Task: estimate the r²SCAN result for an H atom (neighbours Ga at 1.57 Å (which has 3 O), Zn at 1.87 Å (2 O); nearest O at 2.83 and 2.83 Å; H at 2.24 Å) at an O vacancy holding two H (charge 0; as two H on metals; the missing O was bonded to 2 Ga and 1 Zn; nearest metals Zn at 1.7 Å, Ga at 2.0 Å, Ga at 2.7 Å, Zn at 2.8 Å and Zn at 3.5 Å) in amorphous InGaZnO4 with a low mass density of 5.24 g cm⁻³ (remark: such values missed their lab check, which had only other elements; a learned potential made the glass; includes a lasting rearrangement of the glass).
Answer: ²H C_Q 0.077 MHz and electric field gradient asymmetry parameter 0.24